Computed values

| Crystal | Symmetry | System | Functional | Remark | Result |
|---|---|---|---|---|---|
| Zn2PBr | I-42d | Si substituting for P, 1 in 10 | r2SCAN meta-GGA | - | total magnetic moment per cell 1 μ_B; highest spin moment of any atom 0.214 μ_B |
| SrAl2S4 | Cccm | neutral Sr vacancy, 28-atom cell | r2SCAN meta-GGA | - | total magnetic moment per cell 2 μ_B; highest spin moment of any atom 0.488 μ_B |
| ordered CdS0.25Se0.75 | P3m1 | point defect Ag_Cd (site 3 of 8), sublattice concentration 1/24 | DFT (PBEsol) | doubtful: the moment doesn't fit the electron count, so bands are partly filled on this k-mesh | total magnetic moment per cell 0.525 μ_B; highest spin moment of any atom 0.072 μ_B |
| Pt7Cu2 | P-31m | Ni substituting for Cu, 1 in 6 | DFT (PBEsol) | doubtful | total magnetic moment per cell 1.427 μ_B |
| SbSeI | Pnma | point defect Te_I, 8.33% Te doping | rev-vdW-DF2 | doubtful | total magnetic moment per cell 0.460 μ_B; highest spin moment of any atom 0.142 μ_B |
| InGa2AlAs4 | I-42m | neutral As vacancy, 32-atom cell | r2SCAN meta-GGA | doubtful | total magnetic moment per cell 0.333 μ_B; highest spin moment of any atom 0.041 μ_B |
| Ag4HgGe2S7 | Cc | Mn substituting for Ag (site 2 of 4), 1 in 8 | r2SCAN meta-GGA | doubtful: the moment doesn't fit the electron count, so bands are partly filled on this k-mesh | total magnetic moment per cell 4.111 μ_B; highest spin moment of any atom 4.222 μ_B |
| ZnS | P3m1 | point defect Si_S (site 6 of 8), sublattice concentration 1/24 | DFT (PBEsol) | doubtful | total magnetic moment per cell 0.241 μ_B; highest spin moment of any atom 0.043 μ_B |
| La3MnAlS7 | P63 | point defect Lu_La, sublattice concentration 1/6 | LDA+U | not the ground state | total magnetic moment per cell 10 μ_B; highest spin moment of any atom 4.461 μ_B |
| CrVO4-type PVO4 | Cmcm | neutral point defect Vac_P, 36 atoms/cell | r2SCAN meta-GGA | not the ground state | total magnetic moment per cell 7 μ_B; highest spin moment of any atom 1.307 μ_B |
| MoO2 | Fm-3m | point defect P_O, sublattice concentration 1/32 | DFT (PBEsol) | doubtful: the cell isn't fully relaxed | total magnetic moment per cell 15 μ_B; highest spin moment of any atom 1.241 μ_B |
| CsKNa2Te2 | P4mm | neutral point defect V_K, 24 atoms/cell | DFT (PBEsol) | doubtful: the moment doesn't fit the electron count, so bands are partly filled on this k-mesh | total magnetic moment per cell 0.595 μ_B; highest spin moment of any atom 0.077 μ_B |